SevenNet-l3i5 (machine-learned potential) run on Pd2RuIrGe2 (P-6m2, #187) finished: elastic constant C11 = 245.2 GPa, elastic constant C12 = 247.5 GPa, elastic constant C13 = 173.2 GPa, elastic constant C33 = 316.0 GPa, elastic constant C44 = 4.50 GPa
PET-OMAD-S (machine-learned potential) run on Zn6GaSb (P-6m2, #187) finished: elastic constant C11 = 39.52 GPa, elastic constant C12 = 97.13 GPa, elastic constant C13 = 51.64 GPa, elastic constant C33 = 120.6 GPa, elastic constant C44 = -10.94 GPa
MACE-MPA-0 (machine-learned potential) run on IrCu2Al (P4/mmm, #123) finished: elastic constant C11 = 133.4 GPa, elastic constant C12 = 176.0 GPa, elastic constant C13 = 180.3 GPa, elastic constant C33 = 270.0 GPa, elastic constant C44 = 89.05 GPa
PET-OMat-S (machine-learned potential) run on TiVO4 (I-4m2) finished: elastic constant C11 = 107.6 GPa, elastic constant C12 = 332.2 GPa, elastic constant C13 = 127.2 GPa, elastic constant C33 = 188.5 GPa, elastic constant C44 = 42.78 GPa
PET-OMat-S (machine-learned potential) run on ZrTaF6 (Fm-3m) finished: elastic constant C11 = 217.0 GPa, elastic constant C12 = 23.26 GPa, elastic constant C44 = -2.96 GPa
DFT-LDA run on NbCu (P-6m2, #187) (remark: doubtful: the cell is unstable against strain in DFT) finished: elastic constant C11 = 173.8 GPa, elastic constant C12 = 245.6 GPa, elastic constant C13 = 108.0 GPa, elastic constant C33 = 298.6 GPa, elastic constant C44 = 60.44 GPa
MACE-MPA-0 (machine-learned potential) run on GdGa3B3 (R3m, #160) finished: elastic constant C11 = 79.17 GPa, elastic constant C12 = 91.78 GPa, elastic constant C13 = 47.27 GPa, elastic constant C33 = 92.28 GPa, elastic constant C44 = -4.90 GPa
PET-OMAD-S (machine-learned potential) run on CaBe2Sb2 (P-3m1, #164) finished: elastic constant C11 = 112.9 GPa, elastic constant C12 = 32.03 GPa, elastic constant C13 = 34.25 GPa, elastic constant C33 = 92.49 GPa, elastic constant C44 = -37.78 GPa
SevenNet-l3i5 (machine-learned potential) run on Ba2HfTiSe6 (P-3m1, #164) finished: elastic constant C11 = 56.35 GPa, elastic constant C12 = 31.05 GPa, elastic constant C13 = 17.18 GPa, elastic constant C33 = 60.93 GPa, elastic constant C44 = -8.03 GPa
PET-OMAD-S (machine-learned potential) run on PbCdSSe (R3m, #160) finished: elastic constant C11 = 48.88 GPa, elastic constant C12 = 34.10 GPa, elastic constant C13 = 27.54 GPa, elastic constant C33 = 60.25 GPa, elastic constant C44 = -17.27 GPa
MACE-MPA-0 (machine-learned potential) run on CdZn2Sn (F-43m, #216) finished: elastic constant C11 = 36.16 GPa, elastic constant C12 = 54.69 GPa, elastic constant C44 = -17.98 GPa
MACE-MPA-0 (machine-learned potential) run on ScFeO3 (R3m, #160) finished: elastic constant C11 = 179.7 GPa, elastic constant C12 = 71.10 GPa, elastic constant C13 = 11.35 GPa, elastic constant C33 = 153.4 GPa, elastic constant C44 = -55.20 GPa